Compound & Space group & Method & Remark & Energy of mixing ΔE_mix (reference states: CsHg2GaSe4 and CsCd2GaSe4, both in space group I222) [meV/atom] \\
\hline
CsCdHgGaSe4 & C2, No. 5 & DFT (LDA) & doubtful: it includes the strain energy of another functional's geometry & 11.64 \\